Task: estimate the rev-vdW-DF2//r2SCAN+rVV10 result for the reaction O-Hf(C5H5)2Cl* + H2O → O-Hf(C5H5)2(OH)* + HCl (co-reactant's ligand exchange; following O-H* + HfCp2Cl2 → O-Hf(C5H5)2Cl* + HCl; the grafted Hf is bonded to one O of the surface) on α-cristobalite SiO2(101) with 4.9 single silanols per nm² (1.63 nm² cell) (remark: r2SCAN+rVV10 missed its lab check on barriers; a higher saddle may lie on the way).
Answer: surface reaction barrier from the adsorbed reactant, E_act 1.12 eV, transition state energy with respect to the isolated reactants 0.44 eV, reverse barrier from an intermediate 0.47 eV and Ea,overall incl. desorption (largest energy increase from any state to a later one) 1.18 eV